{"formula": "P grain-boundary diffusion in the (11-21)[1-100] symmetric tilt GB of HCP Ru", "xc": "DFT (PBEsol)", "remark": "the same calculation in r2SCAN missed its lab check", "ΔE for moving the solute from its most stable bulk Ru site to the segregation site (negative = downhill) [eV]": -1.15}